Computed values

Formula & Symmetry & System & Method & Remark & Result \\
\hline
TiW4 & I4/m & (110) surface, 5.0 Å film & r²SCAN & - & average DOS within approximately ±0.2 eV of the Fermi level 0.882 states/eV per atom \\
ordered Hf0.2Zr0.8Zn & P4/mmm & (110)-oriented surface, thickness t = 9.3 Å & r²SCAN & - & surface energy per unit area 1.86 J/m² \\
Al6S2OSe6 & Imm2 & - & MACE-MPA-0 (machine-learned potential) & - & volume 24.4 Å^3/atom \\
HfPtAl & P-62c & neutral vacant hafnium site (Va_{Hf}), 36 atoms per supercell & r²SCAN & - & average DOS within approximately ±0.4 eV of the Fermi level 0.423 states/eV per atom \\
Y3RhIn2Al3 & P-62m & (10-10)-oriented surface, thickness t = 18.5 Å & optB88-vdW & - & vacuum work function 3.70 eV \\
Rh3Ni4 & I4/mmm & (001)-oriented surface, thickness t = 12.2 Å & r²SCAN & - & total magnetic moment per atom 0.92 μB per atom \\
Cs2H2SSe & P1 & neutral H vacancy (next to 1 S), 36-atom cell & DD-r2SCANH & doubtful & computed maximum bandgap in the neighbourhood of the Fermi energy 3.491 eV \\
Hf4Al3 & Cmmm & - & LAK & - & average DOS within approximately ±0.4 eV of the Fermi level 0.405 states/eV per atom \\
Bi2Sb2S3Te3 & - & neutral vacant bismuth site (Va_{Bi}) in a sheet, 20 atoms per supercell & optB86b-vdW & doubtful & vacuum work function 5.54 eV \\
Ba2MgSbO6 & Fm-3m & manganese at the antimony position (Mn_{Sb}), 1 in every 4 substituted & HSE & doubtful: the cells may be in different spin or electronic states, so their differences needn't come from the stated change & average DOS within approximately ±0.4 eV of the Fermi level 0.265 states/eV per atom \\
YFeIrSi2 & I-4m2 & (100)-oriented surface, thickness t = 6.0 Å & PBEsol+DMFT & - & computed band gap 0.00 eV \\
NbPtCu & P-6m2 & - & r2SCAN+SOC & - & average DOS within approximately ±0.4 eV of the Fermi level 0.596 states/eV per atom \\
ordered Mg0.5Zn0.5La & P4/mmm & - & r²SCAN & - & computed band gap 0.00 eV \\
Ti4GaC2As & P-6m2 & - & GGA-PBEsol & - & minimum optical phonon frequency ω_min at the Γ point (imaginary modes negative) 100.7 cm-1 \\
MgZnC2N4 & P2/m & - & AFQMC & - & cohesive energy E_c 5.060 eV/atom \\
Rb3TeF & Pm-3m & Sb substituting for Te, 1 in 7 & r²SCAN & doubtful & largest local spin magnetic moment μ_spin 0.697 μ_B \\
L21 ScAu2Al & - & neutral vacant aluminum site (Va_{Al}), supercell size: 32 atoms, reference: pure elements & mBEEF & doubtful: it includes the strain energy of another functional's geometry & defect formation enthalpy ΔH_f 1.99 eV \\
CuGa2AsSe2 & Cmc21 & (010) surface, 10.3 Å film & MACE-MPA-0 (machine-learned potential) & - & surface energy per unit area 0.27 J/m² \\
MgYPd2 & P4/mmm & (110)-oriented surface, thickness t = 4.8 Å & r²SCAN & - & computed band gap 0.00 eV \\
Sc3Ir2Co & Cmmm & (010) surface, 20.1 Å film & r2SCAN+rVV10 & - & vacuum work function 4.18 eV \\
KYTe4 & P4/nbm & - & GGA-PBEsol & - & bulk modulus B 29 GPa \\
CsICl6 & R-3m & (11-20)-oriented surface, thickness t = 10.0 Å & mBEEF & doubtful: it includes the strain energy of another functional's geometry & surface energy per unit area 0.06 J/m² \\
SrPO3F & P2_1/c & (001)-oriented surface, thickness t = 6.9 Å & r2SCAN+D3(BJ)-ATM & - & E_vac − E_VBM 7.21 eV \\
CaMgSc2Zn4 & R-3m & neutral vacant calcium site (Va_{Ca}), supercell size: 32 atoms, reference: pure elements & GGA-PBEsol & - & defect formation enthalpy ΔH_f 1.21 eV \\